Ti3NbFe in #12 by DFT (LDA) => density of states within about 0.2 eV of the Fermi level 1.057 states/eV per atom